{"compound": "diamond-cubic Ge", "space_group": "Fd-3m", "system": "Sb on Ge's site next to Sn on Ge's site, at the measured lattice, charge +1, atom: Sb with 3 Ge at 2.61 Å and 1 Sn at 2.76 Å, part of the defect", "method": "r2SCAN ΔSCF", "remark": "such values missed their lab check, which had only other elements; one k-point can split like atoms by about 0.3 eV", "Sb 3d core-level binding energy shift relative to substitutional Sb on the Ge site in charge state +1 [eV]": -0.10, "Sb 3d initial-state CLS vs. Sb_Ge (q = +1) [eV]": -0.10, "final-state contribution to the Sb 3d core-level shift relative to Sb on the Ge site in charge state +1 [eV]": 0.00}